r2SCAN run on Ga-Zn-O in the amorphous phase (Ga:Zn at. ratio 1:5), O atom (bonded to 2 Ga and 1 Zn at 1.80 to 1.97 Å), quenched sample no. 1, free of defects (remark: such values missed their lab check; a learned potential made the glass) finished: quadrupole coupling C_Q of ¹⁷O = 5.49 MHz, field-gradient asymmetry η = 0.46
r2SCAN+rVV10 run on initially unpassivated, dimerized germanium (100) in the buckled p(2×2) structure, after adsorbing 12.5 chlorine atoms per nm², surface unit cell of 1.28 nm² (remark: a rebuilt layer, which a real surface needn't reach) finished: mean Bader charge (added Cl bonded to 1 Ge) = -0.52 e, mean Cl-Ge bond length (added Cl bonded to 1 Ge) = 2.166 Å
LAK run on Sc3NiSi3 [C2/m], r2SCAN structure, axes b < a < c finished: mean Fermi velocity = 3.14 ×10⁵ m/s
PBEsol ΔSCF on r2SCAN+rVV10 geometries run on monoclinic HfO2(001) hydroxylated to 7.6 bridged OH groups/nm², O atom (in ClMoO2; bonded to Mo) of the adsorbed product of the step O-H* + MoO2Cl2 → O-MoO2Cl* + HCl, 0.95 nm⁻² coverage (remark: its lab check passed, but had no case like this; the product may have lower forms) finished: core-level O 1s binding energy (from the vacuum level of the adsorbate-free surface, calibrated to one measured line) = 535.76 eV, core-level O 1s binding-energy shift (relative to the substrate's own line) = 0.36 eV
LAK with a full core hole on r2SCAN geometries run on amorphous InGaZnO4 (a-InGaZnO4), O atom (neighbours Ga at 1.86 Å (which has 4 O), Ga at 1.88 Å (4 O), Zn at 2.05 Å (5 O)), non-defective cell, melt-quench realization 1, spectrum broadened by 1 eV, photon energies calibrated using the experimental ZnO peak (remark: not checked against measurements; a learned potential made the glass) finished: peak cross-section of the O K-edge absorption (1st of 2 peaks) = 1.07 Mb, peak cross-section of the O K-edge absorption (2nd of 2 peaks) = 0.76 Mb
HSE06-D3(BJ)//r2SCAN+rVV10 with a CCSD(T) cluster correction run on Cl-covered Si(001)-2×1, reaction AsH3(g) + Cl* → AsH2* + HCl(g) (exchange with a surface group; the two bonds swap partners) at a surface Ge atom next to Si, 2.36 nm² cell (remark: not checked against measurements; includes a rearrangement after desorption) finished: desorption energy of the gaseous product = -0.19 eV
HSE06-D3//r2SCAN+rVV10 run on MoCl5 adsorbed on dried amorphous SiO2, with strained, exposed Si and 1.4 free OH per nm², coverage 0.69 per nm², intact (remark: the same calculation in r2SCAN+rVV10 missed its lab check; one small patch, and a learned potential made the glass; the surface is metastable, as it has a lower form; at best metastable, as a reacted form is lower in r2SCAN+rVV10) finished: adsorption energy (negative if bound) = -1.08 eV
scalar-relativistic r2SCAN run on an isolated pair of neutral K and Fe atoms, lowest electronic state found, positive if the Fe end is positive finished: dipole moment (1.1 Å apart) = 1.63 D, dipole moment (1.2 Å apart) = 1.11 D, dipole moment (1.3 Å apart) = 0.39 D, dipole moment (1.4 Å apart) = -0.44 D, dipole moment (1.5 Å apart) = -1.36 D, dipole moment (1.6 Å apart) = -2.40 D
r2SCAN run on sapphire (Al2O3), Rh interstitial defect (Rh_{i}), spin magnetic moments of 1 and 2 μB in charge states +2 and +1, respectively (remark: such values missed their lab check) finished: emission width at 0 K (electron capture at charge +2) = 0.85 eV
ωB97M-V/SMD//B3LYP-D4 with no outer waters run on Cu(P2O7)(H2O)4²⁻ ion in water solution, octahedral, doublet, ligand bound by 2 phosphoryl O; ligand, in any protonation state: pyrophosphate finished: intrinsic atomic orbital charge on Cu = 1.41 e, intrinsic atomic orbital charge on the P2O7 ligand = -3.46 e, mean intrinsic atomic orbital charge per water ligand = 0.01 e, intrinsic atomic orbital charge on the most positive H = 0.436 e, spin population on Cu = 0.76
vdW-DF2 run on NH2 on clean Pt(111), non-dissociative adsorption, θ = 0.94 nm⁻² (remark: the same calculation in r2SCAN+rVV10 missed its lab check) finished: adsorption energy (negative if bound) = -2.24 eV
HSE06 run on amorphous Al2O3 on amorphous In3GaZn2O8, O atom (bonded to 1 H at 0.98 Å, 1 Zn at 1.95 Å and 1 In at 2.16 Å; bonded to the added H; 4.1 Å into the amorphous In3GaZn2O8 from the interface) at an O vacancy with added 2 H (charge +2; 6.0 Å into the amorphous In3GaZn2O8 from the interface) in a stack (remark: one small model of the interface; includes a wider rearrangement of the stack; the passivant doesn't stay bonded at the defect) finished: intrinsic-atomic-orbital (IAO) charge of O (ground state) = -0.87 e